Simulation summary

According to DD-r²SCANH with spin-orbit coupling, defect chalcopyrite HgGa2Te4 has a DD-r²SCANH E_g(min. direct) − E_g(fundamental) of 0.00 eV.
According to r2SCAN meta-GGA, K2HgPb (Cmcm) has a density of 5.23 g/cm³, a ΔE vs. competing phases of 7 meV atom⁻¹ and an E_coh of 1.55 eV/atom.
According to r²SCAN+rVV10, rhombohedral Bi2Ge3Te6 (R3m, no. 160) has a density of 6.98 g/cm³, a ΔE vs. competing phases of 47 meV atom⁻¹ and an E_coh of 3.06 eV/atom. As measured, Bi2Ge3Te6 (R3m) has a density of 7.15 g/cm³ (directly measured density).
According to r²SCAN+U, rhombohedral MnIrO3 (manganese iridium oxide) (R-3, no. 148) has a ΔH_f of -1.34 eV/atom.